When a substrate-free SnO2 film (tetragonal rutile, P42/mnm) with (110) orientation and 4 layers of cations (2×1 cell of 43 Å² with 1 (O → 2 F) exchanges per face) is calculated with r2SCAN+rVV10 (remark: not checked against measurements), the ⟨q_Bader⟩ of cations in cation layer 1 (surface layer = 1, average of both faces) is 2.59 e and the ⟨q_Bader⟩ of cations in cation layer 2 (surface layer = 1, average of both faces) is 2.60 e. When a freestanding (-111)-oriented monoclinic Hf0.5Zr0.5O2 (P21/c) thin film with a thickness of 6 cation layers (alternating planes of hafnium and zirconium, uptake of 2 H2O per 44 Å² cell on each face) is calculated with r2SCAN+rVV10 (remark: not checked against measurements; sensitive to the arrangement of H), the mean cation q_Bader (cation layer 1 from the higher-E_vac face) is 2.66 e, the mean cation q_Bader (cation layer 2 from the higher-E_vac face) is 2.67 e, the mean cation q_Bader (cation layer 3 from the higher-E_vac face) is 2.67 e, the mean cation q_Bader (cation layer 4 from the higher-E_vac face) is 2.67 e, the mean cation q_Bader (cation layer 5 from the higher-E_vac face) is 2.67 e and the mean cation q_Bader (cation layer 6 from the higher-E_vac face) is 2.66 e. We ran r2SCAN+rVV10 on a substrate-free GeO2 film (tetragonal rutile, P42/mnm) with (101) orientation and 6 layers of cations (2×1 slab model with a 46 Å² cross section, 2 HF added to each of its two faces) (remark: not checked against measurements) and found that its ⟨q_Bader⟩ of cations in cation layer 1 (surface layer = 1, average of both faces) is 2.55 e, its ⟨q_Bader⟩ of cations in cation layer 2 (surface layer = 1, average of both faces) is 2.59 e and its ⟨q_Bader⟩ of cations in cation layer 3 (surface layer = 1, average of both faces) is 2.59 e.